Computed values

formula, system, functional, remark, result
"AlN(10-10), with one NH2 on each top Al and one H on each top N", "reaction N-H* + SiCl4 → N-SiCl3* + HCl (first ligand exchange), 0.93 nm² cell", transition-state theory on ωB97M-V//r2SCAN+rVV10, r2SCAN+rVV10 missed its lab check on barriers; the products lie above the transition state; the saddle may be that of another motion, "log10 of the rate in s⁻¹ per unoccupied site for gas-phase reactant at 1 Torr crossing the barrier at 200 °C 3.8; log10 of the rate in s⁻¹ per unoccupied site for gas-phase reactant at 1 Torr crossing the barrier at 300 °C 3.0; log10 of the rate in s⁻¹ per unoccupied site for gas-phase reactant at 1 Torr crossing the barrier at 400 °C 2.5; log10 of the surface reaction rate constant in s⁻¹, starting from the adsorbed state, at 100 °C 4.8; log10 of the surface reaction rate constant in s⁻¹, starting from the adsorbed state, at 200 °C 6.5; log10 of the surface reaction rate constant in s⁻¹, starting from the adsorbed state, at 300 °C 7.5"
H-covered Ge(110), "reaction SiH3CH3(g) + H* → SiH2CH3* + H2(g) (exchange with a surface group; the two bonds swap partners) at a surface Ge atom, 1.36 nm² cell", transition-state theory on rev-vdW-DF2//r2SCAN+rVV10, not checked against measurements, "log10 of the rate in s⁻¹ per unoccupied site for gas-phase reactant at 1 Torr crossing the barrier at 300 °C -14.9; log10 of the rate in s⁻¹ per unoccupied site for gas-phase reactant at 1 Torr crossing the barrier at 400 °C -12.2; log10 of the rate in s⁻¹ per unoccupied site for gas-phase reactant at 1 Torr crossing the barrier at 500 °C -10.3; log10 of the surface reaction rate constant in s⁻¹, starting from the adsorbed state, at 300 °C -6.3"
"OH-terminated α-cristobalite SiO2(101), 4.9 single SiOH/nm²", "reaction O-Si(OEt)3* + H2O → O-Si(OH)(OEt)2* + EtOH (co-reactant's ligand exchange; following O-H* + Si(OEt)4 → O-Si(OEt)3* + EtOH; the grafted Si is bonded to one O of the surface), 1.63 nm² cell", transition-state theory on rev-vdW-DF2//r2SCAN+rVV10, r2SCAN+rVV10 missed its lab check on barriers; a higher saddle may lie on the way, "log10 of the rate in s⁻¹ per unoccupied site for gas-phase reactant at 1 Torr crossing the barrier at 100 °C -6.4; log10 of the rate in s⁻¹ per unoccupied site for gas-phase reactant at 1 Torr crossing the barrier at 200 °C -4.9; log10 of the rate in s⁻¹ per unoccupied site for gas-phase reactant at 1 Torr crossing the barrier at 300 °C -4.0; log10 of the rate in s⁻¹ per unoccupied site for gas-phase reactant at 1 Torr crossing the barrier at 400 °C -3.3; log10 of the surface reaction rate constant in s⁻¹, starting from the adsorbed state, at 100 °C -3.9; log10 of the surface reaction rate constant in s⁻¹, starting from the adsorbed state, at 200 °C -0.7"
β-Si3N4(0001) surface with 6.0 OH groups and 6.0 NH groups per nm², "etch step (*N)SiF3 + HF(g) → *NH + SiF4(g) (HF breaking the last Si-N back bond, with a neighbouring group of the surface as the proton's relay; once the site has reacted with 2 HF), 1.50 nm² cell", transition-state theory on rev-vdW-DF2//r2SCAN+rVV10, "r2SCAN+rVV10 missed its lab check on barriers; a lower path may exist; the surface is metastable, as it has a lower form", "log10 of the forward rate per vacant site (s⁻¹) from the gas at a reactant partial pressure of 1 Torr and 25 °C -20.3; log10 of the forward rate per vacant site (s⁻¹) from the gas at a reactant partial pressure of 1 Torr and 250 °C -10.7; log10 of the forward rate per vacant site (s⁻¹) from the gas at a reactant partial pressure of 1 Torr and 600 °C -5.6; log10 k (k in s⁻¹, reaction from the adsorbed state, 25 °C) -19.9; log10 k (k in s⁻¹, reaction from the adsorbed state, 250 °C) -6.2; log10 k (k in s⁻¹, reaction from the adsorbed state, 600 °C) 1.1"
hydroxylated rutile SnO2(110) with 4.7 terminal OH and 4.7 bridging OH per nm², "reaction O-H* + Si2Cl6 → O-Si(SiCl3)Cl2* + HCl (first ligand exchange; SiCl3 = trichlorosilyl), 1.29 nm² cell", transition-state theory on ωB97M-V//r2SCAN+rVV10, r2SCAN+rVV10 missed its lab check on barriers; a barrierless path may exist; sensitive to the slab's thickness, "log10 of the rate in s⁻¹ per unoccupied site for gas-phase reactant at 1 Torr crossing the barrier at 100 °C 1.8; log10 of the rate in s⁻¹ per unoccupied site for gas-phase reactant at 1 Torr crossing the barrier at 200 °C 1.3; log10 of the rate in s⁻¹ per unoccupied site for gas-phase reactant at 1 Torr crossing the barrier at 300 °C 1.0; log10 of the rate in s⁻¹ per unoccupied site for gas-phase reactant at 1 Torr crossing the barrier at 400 °C 0.8; log10 of the surface reaction rate constant in s⁻¹, starting from the adsorbed state, at 100 °C 7.5; log10 of the surface reaction rate constant in s⁻¹, starting from the adsorbed state, at 200 °C 8.3"
4H-SiC(000-1) slab whose top-layer C atoms are each capped with a single H, "etch step H(g) → H (on the site's own C), with the surface's Si-C (the named bond) parted, which frees CH4 (the first reaction of H• near the C-Si back bond of (*Si)CH3; once the site has reacted with 2 H2), 0.98 nm² cell", transition-state theory on rev-vdW-DF2//r2SCAN+rVV10, r2SCAN+rVV10 missed its lab check on barriers; another bond may react more easily; on the hexagonally stacked one of this polytype's two terraces; semilocal DFT tends to lower or remove radicals' barriers, log10 of the forward rate per vacant site (s⁻¹) from the gas at a reactant partial pressure of 1 Torr and 25 °C 3.9; log10 of the forward rate per vacant site (s⁻¹) from the gas at a reactant partial pressure of 1 Torr and 250 °C 4.5; log10 of the forward rate per vacant site (s⁻¹) from the gas at a reactant partial pressure of 1 Torr and 600 °C 4.9
clean AlAs(001)-c(4×4)β, "reaction H2S(g) → SH* + H* (dissociative adsorption) at the two atoms of one dimer (bare As and bare As), the dimer is the middle one of its block, 1.28 nm² cell", transition-state theory on rev-vdW-DF2//r2SCAN+rVV10, r2SCAN+rVV10 missed its lab check on barriers, log10 of the gas-surface reaction rate per available site (s⁻¹) at a reactant partial pressure of 1 Torr and 400 °C -4.8; log10 of the gas-surface reaction rate per available site (s⁻¹) at a reactant partial pressure of 1 Torr and 550 °C -3.3; log10 of the gas-surface reaction rate per available site (s⁻¹) at a reactant partial pressure of 1 Torr and 700 °C -2.3
LaF3(0001) surface, "ligand transfer F* + Ga(CH3)3 → CH3* + GaF(CH3)2, which hands CH3 to a top La atom (originally bonded to 9 F), 1.33 nm² cell", transition-state theory on ωB97M-V//r2SCAN+rVV10, r2SCAN+rVV10 missed its lab check on barriers; a higher saddle may lie on the way; a lower path may exist; the products lie above the transition state, "base-10 logarithm of the forward rate per unoccupied site in s⁻¹, from the gas at 1 Torr, 150 °C -10.6; base-10 logarithm of the forward rate per unoccupied site in s⁻¹, from the gas at 1 Torr, 250 °C -8.7; base-10 logarithm of the forward rate per unoccupied site in s⁻¹, from the gas at 1 Torr, 350 °C -7.5; log10 of the surface reaction rate constant in s⁻¹ at 150 °C, from the adsorbed state -9.5; log10 of the surface reaction rate constant in s⁻¹ at 250 °C, from the adsorbed state -5.4; log10 of the surface reaction rate constant in s⁻¹ at 350 °C, from the adsorbed state -2.6"
"Si(110), with one H on each top Si atom", "etch step (*Si)(*SiH)2Si(OCH3) + H2O(g) → (*Si)(*SiH)Si(OCH3)(OH) + *SiH2 (H2O breaking the Si-Si chain bond), 1.25 nm² cell", transition-state theory on RPBE//r2SCAN+rVV10, r2SCAN+rVV10 missed its lab check on barriers, log10 of the forward rate per vacant site (s⁻¹) from the gas at a reactant partial pressure of 1 Torr and 25 °C -35.8; log10 of the forward rate per vacant site (s⁻¹) from the gas at a reactant partial pressure of 1 Torr and 250 °C -19.5; log10 of the forward rate per vacant site (s⁻¹) from the gas at a reactant partial pressure of 1 Torr and 600 °C -10.7
"hydroxylated TiO2 (anatase) (001), 4.7 terminal OH/nm^2", "reaction OH* + H2O2 → OOH* + H2O (surface group's replacement), 1.28 nm² cell", transition-state theory on HSE06-D3(BJ)//r2SCAN+rVV10, not checked against measurements; a higher saddle may lie on the way; the products lie above the transition state, "log10 of the rate in s⁻¹ per unoccupied site for gas-phase reactant at 1 Torr crossing the barrier at 100 °C -0.3; log10 of the rate in s⁻¹ per unoccupied site for gas-phase reactant at 1 Torr crossing the barrier at 200 °C -0.1; log10 of the rate in s⁻¹ per unoccupied site for gas-phase reactant at 1 Torr crossing the barrier at 300 °C 0.1; log10 of the rate in s⁻¹ per unoccupied site for gas-phase reactant at 1 Torr crossing the barrier at 400 °C 0.3; log10 of the surface reaction rate constant in s⁻¹, starting from the adsorbed state, at 100 °C 1.6; log10 of the surface reaction rate constant in s⁻¹, starting from the adsorbed state, at 200 °C 4.0"
LaCl3(10-10), "ligand transfer Cl* + Hhfac → hfac* + HCl, which hands hfac to a top La atom (originally bonded to 8 Cl), 1.96 nm² cell", transition-state theory on HSE06-D3(BJ)//r2SCAN+rVV10, r2SCAN+rVV10 missed its lab check on barriers; the products lie above the transition state, "base-10 logarithm of the forward rate per unoccupied site in s⁻¹, from the gas at 1 Torr, 150 °C 3.7; base-10 logarithm of the forward rate per unoccupied site in s⁻¹, from the gas at 1 Torr, 250 °C 3.0; base-10 logarithm of the forward rate per unoccupied site in s⁻¹, from the gas at 1 Torr, 350 °C 2.6; log10 of the surface reaction rate constant in s⁻¹ at 150 °C, from the adsorbed state 6.8; log10 of the surface reaction rate constant in s⁻¹ at 250 °C, from the adsorbed state 8.0; log10 of the surface reaction rate constant in s⁻¹ at 350 °C, from the adsorbed state 8.8"
bare (110)-oriented In0.5Ga0.5As substrate, "etch step *AsH + HBr(g) → Br (on 1 In) + *AsH-H (HBr splitting its H-Br bond; once the site has reacted with 1 HBr), 1.46 nm² cell", transition-state theory on rev-vdW-DF2//r2SCAN+rVV10, not checked against measurements; a barrierless path may exist; a lower path may exist; the alloy is an ordered stand-in, "log10 of the forward rate per vacant site (s⁻¹) from the gas at a reactant partial pressure of 1 Torr and 250 °C 2.8; log10 of the forward rate per vacant site (s⁻¹) from the gas at a reactant partial pressure of 1 Torr and 600 °C 3.1; log10 k (k in s⁻¹, reaction from the adsorbed state, 25 °C) 1.6; log10 k (k in s⁻¹, reaction from the adsorbed state, 250 °C) 6.6; log10 k (k in s⁻¹, reaction from the adsorbed state, 600 °C) 9.4"
fluorinated (-111) facet of m-ZrO2 carrying 18.0 F per square nanometre, "ligand transfer F* + SiCl(CH3)3 → Cl* + SiF(CH3)3, which hands Cl to a top Zr atom (originally bonded to 5 F and 3 O), 1.33 nm² cell", transition-state theory on HSE06-D3(BJ)//r2SCAN+rVV10, "r2SCAN+rVV10 missed its lab check on barriers; a lower path may exist; the products lie above the transition state; the starting site has a lower form; the surface is metastable, as it has a lower form", "base-10 logarithm of the forward rate per unoccupied site in s⁻¹, from the gas at 1 Torr, 150 °C -6.1; base-10 logarithm of the forward rate per unoccupied site in s⁻¹, from the gas at 1 Torr, 250 °C -5.0; base-10 logarithm of the forward rate per unoccupied site in s⁻¹, from the gas at 1 Torr, 350 °C -4.1; log10 of the surface reaction rate constant in s⁻¹ at 150 °C, from the adsorbed state -2.2; log10 of the surface reaction rate constant in s⁻¹ at 250 °C, from the adsorbed state 0.3; log10 of the surface reaction rate constant in s⁻¹ at 350 °C, from the adsorbed state 2.1"
GaN(0001) with co-adsorbed H on surrounding sites, "reaction GeH4(g) + NH2* → NH(GeH3)* + H2(g) (exchange with a surface group; the two bonds swap partners) at a surface Ga atom, H on three top atoms in four, a neighbouring Ga bears H, 1.05 nm² cell", transition-state theory on RPBE//r2SCAN+rVV10, not checked against measurements; the surface rearranged as it relaxed, log10 of the rate in s⁻¹ per unoccupied site for gas-phase reactant at 1 Torr crossing the barrier at 700 °C -1.5; log10 of the rate in s⁻¹ per unoccupied site for gas-phase reactant at 1 Torr crossing the barrier at 900 °C -0.8; log10 of the rate in s⁻¹ per unoccupied site for gas-phase reactant at 1 Torr crossing the barrier at 1100 °C -0.2; log10 of the rate coefficient in s⁻¹ for the barrier crossing out of an intermediate at 700 °C 6.6; log10 of the rate coefficient in s⁻¹ for the barrier crossing out of an intermediate at 900 °C 7.7; log10 of the rate coefficient in s⁻¹ for the barrier crossing out of an intermediate at 1100 °C 8.4
bare m-HfO2(001) surface, "etch step CF3I(g) → CF3 (on 1 O) + I (on 2 Hf), with the surface's O-Hf and Hf-O formed, and O-Hf and Hf-O parted (CF3I breaking its C-I bond), 1.06 nm² cell", transition-state theory on ωB97M-V//r2SCAN+rVV10, "not checked against measurements; the surface is metastable, as it has a lower form", "base-10 logarithm of the forward rate per unoccupied site in s⁻¹, from the gas at 1 Torr, 250 °C -11.8; base-10 logarithm of the forward rate per unoccupied site in s⁻¹, from the gas at 1 Torr, 600 °C -6.5; log10 of the surface reaction rate constant in s⁻¹ at 25 °C, from the adsorbed state -21.4; log10 of the surface reaction rate constant in s⁻¹ at 250 °C, from the adsorbed state -6.9; log10 of the surface reaction rate constant in s⁻¹ at 600 °C, from the adsorbed state 0.8"
(2×1) Si0.5Ge0.5(100) with one hydrogen atom chemisorbed on each atom of the surface dimers, "etch step (*Ge)(*Si)Ge(OH)2 + H2O(g) → (*Ge)Ge(OH)3 + *SiH (H2O breaking the Ge-Si back bond; once the site has reacted with 1 H2O), at the Ge that starts bonded to O at 1.79, O at 1.80, Si at 2.40 and Ge at 2.44 Å, whose 2.40 Å bond breaks, 1.22 nm² cell", transition-state theory on RPBE//r2SCAN+rVV10, r2SCAN+rVV10 missed its lab check on barriers; one random arrangement of the alloy, "log10 of the forward rate per vacant site (s⁻¹) from the gas at a reactant partial pressure of 1 Torr and 25 °C -23.7; log10 of the forward rate per vacant site (s⁻¹) from the gas at a reactant partial pressure of 1 Torr and 250 °C -12.7; log10 of the forward rate per vacant site (s⁻¹) from the gas at a reactant partial pressure of 1 Torr and 600 °C -6.8; log10 k (k in s⁻¹, reaction from the adsorbed state, 25 °C) -15.4"
HfF4 in the amorphous phase, "ligand transfer F* + SOCl2 → Cl* + SOFCl, which hands Cl to a top Hf atom (originally bonded to 6 F), 1.39 nm² cell", transition-state theory on r2SCAN+rVV10, this method missed its lab check on barriers; a lower path may exist; one site of one small amorphous model; the barrier may be largely the molecule's release from another site; the products lie above the transition state, "base-10 logarithm of the forward rate per unoccupied site in s⁻¹, from the gas at 1 Torr, 150 °C 1.6; base-10 logarithm of the forward rate per unoccupied site in s⁻¹, from the gas at 1 Torr, 250 °C 1.3; base-10 logarithm of the forward rate per unoccupied site in s⁻¹, from the gas at 1 Torr, 350 °C 1.1; log10 of the surface reaction rate constant in s⁻¹ at 150 °C, from the adsorbed state 3.6; log10 of the surface reaction rate constant in s⁻¹ at 250 °C, from the adsorbed state 5.3; log10 of the surface reaction rate constant in s⁻¹ at 350 °C, from the adsorbed state 6.5"
clean α-Al2O3(1-102) surface, "etch step CH2F2(g) → CH2F (on 1 Al and 1 O) + F (on 1 Al) (CH2F2 breaking its C-F bond), 1.22 nm² cell", transition-state theory on rev-vdW-DF2//r2SCAN+rVV10, not checked against measurements, "log10 of the forward rate per vacant site (s⁻¹) from the gas at a reactant partial pressure of 1 Torr and 250 °C -4.3; log10 of the forward rate per vacant site (s⁻¹) from the gas at a reactant partial pressure of 1 Torr and 600 °C -1.8; log10 k (k in s⁻¹, reaction from the adsorbed state, 25 °C) -8.7; log10 k (k in s⁻¹, reaction from the adsorbed state, 250 °C) 0.8; log10 k (k in s⁻¹, reaction from the adsorbed state, 600 °C) 5.8"
InP(001) 2×2 surface under H coverage, "reaction In(CH3)3(g) + H* → In(CH3)2* + CH4(g) (exchange with a surface group; the molecule's C atom bonds to the surface group's H atom, and the rest of the molecule stays on the surface) at a surface P atom, one H on each dimer, 1.39 nm² cell", transition-state theory on rev-vdW-DF2//r2SCAN+rVV10, not checked against measurements, "log10 of the rate in s⁻¹ per unoccupied site for gas-phase reactant at 1 Torr crossing the barrier at 400 °C 0.2; log10 of the rate in s⁻¹ per unoccupied site for gas-phase reactant at 1 Torr crossing the barrier at 550 °C 0.3; log10 of the rate in s⁻¹ per unoccupied site for gas-phase reactant at 1 Torr crossing the barrier at 700 °C 0.3; log10 of the surface reaction rate constant in s⁻¹, starting from the adsorbed state, at 400 °C 6.9; log10 of the surface reaction rate constant in s⁻¹, starting from the adsorbed state, at 550 °C 7.9; log10 of the surface reaction rate constant in s⁻¹, starting from the adsorbed state, at 700 °C 8.6"
bare monoclinic WO3(001), "etch step NF3(g) → F (on 1 W) + NF2 (on 1 O) (NF3 breaking its N-F bond), 1.08 nm² cell", transition-state theory on r2SCAN+rVV10, not checked against measurements, "base-10 logarithm of the forward rate per unoccupied site in s⁻¹, from the gas at 1 Torr, 25 °C -4.0; base-10 logarithm of the forward rate per unoccupied site in s⁻¹, from the gas at 1 Torr, 250 °C -1.7; base-10 logarithm of the forward rate per unoccupied site in s⁻¹, from the gas at 1 Torr, 600 °C -0.4; log10 of the surface reaction rate constant in s⁻¹ at 25 °C, from the adsorbed state -0.1; log10 of the surface reaction rate constant in s⁻¹ at 250 °C, from the adsorbed state 5.2; log10 of the surface reaction rate constant in s⁻¹ at 600 °C, from the adsorbed state 8.1"
amorphous Ta2O5 surface bearing 4.7 OH groups per nm², "reaction O-Ta(NMe2)4* + H2O → O-Ta(NMe2)3(OH)* + HNMe2 (co-reactant's ligand exchange; following O-H* + Ta(NMe2)5 → O-Ta(NMe2)4* + HNMe2; the grafted Ta is bonded to one O and one OH of the surface), 1.27 nm² cell", transition-state theory on RPBE//r2SCAN+rVV10, r2SCAN+rVV10 missed its lab check on barriers; a barrierless path may exist; one patch of a glass that a learned potential made, log10 of the rate in s⁻¹ per unoccupied site for gas-phase reactant at 1 Torr crossing the barrier at 100 °C -5.9; log10 of the rate in s⁻¹ per unoccupied site for gas-phase reactant at 1 Torr crossing the barrier at 200 °C -4.3; log10 of the rate in s⁻¹ per unoccupied site for gas-phase reactant at 1 Torr crossing the barrier at 300 °C -3.3; log10 of the rate in s⁻¹ per unoccupied site for gas-phase reactant at 1 Torr crossing the barrier at 400 °C -2.5
GaF3(01-12) with one added GaF3 unit, "ligand transfer F* + HCl → Cl* + HF, which hands Cl to the added Ga atom (originally bonded to 6 F), 2.01 nm² cell", transition-state theory on RPBE//r2SCAN+rVV10, r2SCAN+rVV10 missed its lab check on barriers; a barrierless path may exist; a surface atom is also pulled from its site; the saddle may be that of another motion, "base-10 logarithm of the forward rate per unoccupied site in s⁻¹, from the gas at 1 Torr, 150 °C -4.3; base-10 logarithm of the forward rate per unoccupied site in s⁻¹, from the gas at 1 Torr, 250 °C -3.0; base-10 logarithm of the forward rate per unoccupied site in s⁻¹, from the gas at 1 Torr, 350 °C -2.1"
bare Rh(111), "reaction SiCl4 → SiCl3* + Cl* (dissociative adsorption), 0.99 nm² cell", transition-state theory on RPBE//r2SCAN+rVV10, r2SCAN+rVV10 missed its lab check on barriers; its electronic state is in doubt; r2SCAN+rVV10's magnetism here may be an artefact, log10 of the rate in s⁻¹ per unoccupied site for gas-phase reactant at 1 Torr crossing the barrier at 100 °C -16.2; log10 of the rate in s⁻¹ per unoccupied site for gas-phase reactant at 1 Torr crossing the barrier at 200 °C -12.4; log10 of the rate in s⁻¹ per unoccupied site for gas-phase reactant at 1 Torr crossing the barrier at 300 °C -9.9; log10 of the rate in s⁻¹ per unoccupied site for gas-phase reactant at 1 Torr crossing the barrier at 400 °C -8.1
bare MgO(100), "etch step NF3(g) → F (on 1 Mg) + NF2 (on 3 Mg and 1 O), with the surface's O-Mg and Mg-O parted (NF3 breaking its N-F bond), 1.41 nm² cell", transition-state theory on rev-vdW-DF2//r2SCAN+rVV10, not checked against measurements, "log10 of the forward rate per vacant site (s⁻¹) from the gas at a reactant partial pressure of 1 Torr and 25 °C -8.9; log10 of the forward rate per vacant site (s⁻¹) from the gas at a reactant partial pressure of 1 Torr and 250 °C -4.1; log10 of the forward rate per vacant site (s⁻¹) from the gas at a reactant partial pressure of 1 Torr and 600 °C -1.3; log10 k (k in s⁻¹, reaction from the adsorbed state, 25 °C) -1.0; log10 k (k in s⁻¹, reaction from the adsorbed state, 250 °C) 5.0"
β-ZrF4(100) with one added ZrF4 unit, "ligand transfer F* + SiCl4 → Cl* + SiFCl3, which hands Cl to the added Zr atom (originally bonded to 6 F; already with 2 Cl in place of as many F), 1.54 nm² cell", transition-state theory on HSE06-D3(BJ)//r2SCAN+rVV10, r2SCAN+rVV10 missed its lab check on barriers; the products lie above the transition state, "base-10 logarithm of the forward rate per unoccupied site in s⁻¹, from the gas at 1 Torr, 150 °C -3.2; base-10 logarithm of the forward rate per unoccupied site in s⁻¹, from the gas at 1 Torr, 250 °C -2.5; base-10 logarithm of the forward rate per unoccupied site in s⁻¹, from the gas at 1 Torr, 350 °C -2.1; log10 of the surface reaction rate constant in s⁻¹ at 150 °C, from the adsorbed state 2.0; log10 of the surface reaction rate constant in s⁻¹ at 250 °C, from the adsorbed state 3.8; log10 of the surface reaction rate constant in s⁻¹ at 350 °C, from the adsorbed state 5.1"
otherwise H-passivated Ge(001)-2×1 surface, "reaction Si2H6(g) → SiH3* + SiH3* (dissociative adsorption; SiH3 goes to the Ge atom and SiH3 to the Ga atom) at the two atoms of one dimer (bare Ge and bare Ga), 2.56 nm² cell", transition-state theory on HSE06-D3(BJ)//r2SCAN+rVV10, r2SCAN+rVV10 missed its lab check on barriers, "log10 of the rate in s⁻¹ per unoccupied site for gas-phase reactant at 1 Torr crossing the barrier at 300 °C 1.6; log10 of the rate in s⁻¹ per unoccupied site for gas-phase reactant at 1 Torr crossing the barrier at 400 °C 1.7; log10 of the rate in s⁻¹ per unoccupied site for gas-phase reactant at 1 Torr crossing the barrier at 500 °C 1.8; log10 of the surface reaction rate constant in s⁻¹, starting from the adsorbed state, at 300 °C 7.3; log10 of the surface reaction rate constant in s⁻¹, starting from the adsorbed state, at 400 °C 8.1; log10 of the surface reaction rate constant in s⁻¹, starting from the adsorbed state, at 500 °C 8.6"
otherwise clean InN(10-10), "reaction Ga(CH3)3(g) + NH2* → NH(Ga(CH3)2)* + CH4(g) (exchange with a surface group; the two bonds swap partners) at a surface In atom, a neighbouring N bears H, 1.61 nm² cell", transition-state theory on r2SCAN+rVV10, not checked against measurements; a barrierless path may exist; a higher saddle may lie on the way; a lower path may exist; the surface rearranged as it relaxed, "log10 of the rate in s⁻¹ per unoccupied site for gas-phase reactant at 1 Torr crossing the barrier at 550 °C -1.5; log10 of the rate in s⁻¹ per unoccupied site for gas-phase reactant at 1 Torr crossing the barrier at 700 °C -1.1; log10 of the surface reaction rate constant in s⁻¹, starting from the adsorbed state, at 400 °C -3.0; log10 of the surface reaction rate constant in s⁻¹, starting from the adsorbed state, at 550 °C 0.1; log10 of the surface reaction rate constant in s⁻¹, starting from the adsorbed state, at 700 °C 2.3"
clean GaAs(001)-c(4×4)α, "reaction H2S(g) → SH* + H* (dissociative adsorption; SH goes to the Ga atom and H to the As atom) at the two atoms of one dimer (bare Ga and bare As), the dimer is the middle one of its block, 1.28 nm² cell", transition-state theory on r2SCAN+rVV10, this method missed its lab check on barriers, "log10 of the rate in s⁻¹ per unoccupied site for gas-phase reactant at 1 Torr crossing the barrier at 400 °C 1.7; log10 of the rate in s⁻¹ per unoccupied site for gas-phase reactant at 1 Torr crossing the barrier at 550 °C 1.9; log10 of the rate in s⁻¹ per unoccupied site for gas-phase reactant at 1 Torr crossing the barrier at 700 °C 2.0; log10 of the surface reaction rate constant in s⁻¹, starting from the adsorbed state, at 400 °C 7.2; log10 of the surface reaction rate constant in s⁻¹, starting from the adsorbed state, at 550 °C 8.1; log10 of the surface reaction rate constant in s⁻¹, starting from the adsorbed state, at 700 °C 8.7"